First-principles data

HSE06+BSE predicts that BaZnBO3F (P-6, hexagonal) has a binding energy of the lowest direct exciton of 0.598 eV, an energy of the lowest bright exciton of 5.446 eV and a refractive index at 589 nm with excitons of 1.780.

DFT-PBEsol gives AuCrO2 (Cmcm) a mean electron mass of 0.96 electron masses.

HISS+SOC predicts that Ti2NbCu (Fm-3m) has a volume of 15.5 Å³ per atom.

DFT-HSE06 predicts that Y4AgZn (P4/mmm, tetragonal) has an elastic constant C33 of 86.38 GPa, an elastic constant C44 of 39.25 GPa, a Poisson's ratio (Hill average) of 0.233, a longitudinal speed of sound in a polycrystal of 4.284 km/s, a transverse speed of sound in a polycrystal of 2.529 km/s and an elastic Debye temperature of 276.4 K.

B1WC gives Cs3TeO4H (P-43m) a volume of 26.3 Å³ per atom.

DFT-PBEsol predicts that V2Cr3 (I4/mmm) (+1% biaxial strain in the (110) plane) has a volume of 11.9 Å³ per atom.

r2SCAN+D4 predicts that BaMg2As2O8 (R-3) has a hole mass (harmonic mean over directions) of 1.910 m_e.

mBEEF gives ScGa2AlN4 (Cmmm, orthorhombic) a mean electron mass of 0.22 electron masses.